Calculated properties

Compound & Symmetry & Case & Method & Calculated minimum direct energy gap [eV] \\
\hline
YLiSSe & R3m, rhombohedral & - & HSE06 & 3.728 \\
AlNaAsH & P63mc, hexagonal & 6 GPa & HSE06 & 3.633 \\